Computed values

Crystal & Space group & System & Theory & Mean atomic volume [Å³/atom] \\
\hline
Al$_{7}$Ni & No. 187 & +2.25% biaxial strain in the (0001) plane & EAM (force field) & 16 \\
IrO$_{9}$Sr$_{3}$V$_{2}$ & No. 15 & - & PBE+U & 13 \\